When Sr2AlSbO6 (Fm-3m) is calculated with r2SCAN shifted to the HSE06 gap, the absorption threshold for vertical transitions at α = 10 μm⁻¹ is 6.06 eV, the direct absorption coefficient at 589 nm is 0.00 per μm and the ideal PCE at 0.5 μm absorber thickness (direct transitions only) is 0.0 %.
When La6UO12 (R-3) is calculated with r2SCAN, the ⟨q_Bader⟩(La) is 2.14 e, the ⟨q_Bader⟩(U) is 2.95 e and the ⟨q_Bader⟩(O) is -1.31 e.